Q: What does r2SCAN+rVV10 give for amorphous Sb31Se69?
A: The density (d) is 4.924 g/cc, the CN_avg is 2.360 and the average bond length is 2.574 Å.

Q: What does r2SCAN+rVV10 give for glassy Sb10Te90 (at.%)?
A: The density (d) is 5.688 g/cc and the average bond length is 2.834 Å.

Task: estimate the DFT-r2SCAN result for L21 AlHfRh2 (remark: elastically unstable).
Answer: theoretical density 11.1 g/cc